Formula  Space group  Case  Method  Remark  Result
hexagonal PdAu3Cu2In3  P-62m, hexagonal  -  PBEsol  without LO-TO splitting  highest phonon wavenumber at q = 0 (without LO–TO splitting) 198 cm⁻¹
monoclinic BiSbSSeTe  Pm, monoclinic  -  HSE06+D3  -  ρ 6.462 g/cm^3; average nearest-neighbour interatomic distance 2.795 angstrom; a 7.125 angstrom; lattice constant b 4.118 angstrom; c 10.17 angstrom; conventional unit-cell parameter β 101.3 °
monoclinic AuBiOSe  P2_1, monoclinic  Te_Se center (site 1 of 2), on 1 of 8 sublattice sites  AM05  -  calculated maximum bandgap in the neighbourhood of the Fermi energy 0.622 eV; calculated energy separation between the highest filled and lowest empty states 0.622 eV
orthorhombic SrSn4  Cmcm, orthorhombic  (110) surface, thickness t = 9.1 Å  r2SCAN  -  surface energy per unit area 0.46 J m-2
tetragonal Sr2AgGa3Al4  P-4m2, tetragonal  Cd_Ag center, on 1 of 4 sublattice sites  r2SCAN+SOC  -  DOS within ~0.4 eV of EF 0.238 states/eV per atom
rhombohedral MgCd6SeTe6  R3m, rhombohedral  Sb_Se center, on 1 of 4 sublattice sites  PBEsol  -  net spin magnetisation per cell 0.994 μB; maximum local spin moment 0.220 μB
Li4BaBi2  R-3m  (10-10) surface, 4.2 Å film  r2SCAN  doubtful: the cells may differ in a second way, such as a distortion that only some of them made, so their differences needn't come from the stated change  height difference between the highest and lowest nuclei in the film 4.430 angstrom
tetragonal Ti5MoRu4  P4/mmm, tetragonal  (110) surface, thickness t = 8.6 Å  HSE06  -  workfunction 4.55 eV
La3Bi2Se  -  slab model of the (10-10) surface, ~12 Å thick, indexed on the ordered crystal's axes, outermost Bi replaced by Sb  HSE06  -  calculated electronic band gap 0.00 eV
rhombohedral Ta4MoSSe9  R3m, rhombohedral  S_Se^{0} center (site 2 of 9), 45-site supercell  r2SCAN+D3(BJ)-ATM+SOC  -  DOS within ~0.4 eV of EF 0.499 states/eV per atom
RbAlO2  I-42d  (110) surface, 7.9 Å film  HSE06  -  electron affinity χ 1.30 eV
cubic MgScZnIn  F-43m, cubic  (110) surface, thickness t = 16.8 Å  HSE06  -  DOS within ~0.2 eV of EF 0.364 states/eV per atom
Zr2PtPdGa2  P-6m2  (11-20) surface, 4.5 Å film  r2SCAN+SOC  -  workfunction 4.45 eV
orthorhombic osmium tetrachloride  Cmmm, orthorhombic  Vac_Cl^{0} center (1-fold site), Os-rich case, periodic cell with 30 atoms  HSE06+D3(BJ)  doubtful: it includes the strain energy of another functional's geometry  energy of formation 1.45 eV
BaSe3  Cmcm  (001) surface, 8.8 Å film  HSE06  -  surface energy per unit area 0.21 J m-2
tetragonal ZrPt5Zn4  P4/mmm, tetragonal  -  r2SCAN  -  a 2.907 angstrom; c 17.58 angstrom; ρ 14.84 g/cm^3; average nearest-neighbour interatomic distance 2.679 angstrom; shortest interatomic distance 2.643 angstrom